DFT results

InMoO4 (P2_1/c, no. 14) by PBEsol+SOC -> net magnetization 0.17 μB/atom
(0001) NiCo3 surface (P6_3/mmc, no. 194), 7.9 Å film by HSE06 hybrid DFT (remark: doubtful: the cells may be in different spin or electronic states, so their differences needn't come from the stated change) -> net magnetization 1.66 μB/atom
Li2RuBr6 (P-31m) by HSE06+D3(BJ) -> net magnetization 0.22 μB/atom
FeF2, (001) film, about 10 Å thick, with H for the outermost F by HSE06 hybrid DFT -> net magnetization 1.33 μB/atom
Ni4Co4Fe (I4/mmm, no. 139) by r2SCAN meta-GGA -> net magnetization 1.43 μB/atom
BiCu2O4 (I4_1/a, no. 88) by HSE06 hybrid DFT -> net magnetization 0.14 μB/atom
MnTlLi2Br6 (P-1, no. 2) by HSE06 hybrid DFT -> net magnetization 0.40 μB/atom
PtFe3 (P6_3/mmc, no. 194) by GGA-PBEsol -> net magnetization 2.01 μB/atom [experimental value: PtFe3 (Cu3Au (L1_2) type, ordered, Pm-3m): saturation moment per atom = 2.2 μB (extrapolated to 0 K, magnetization)]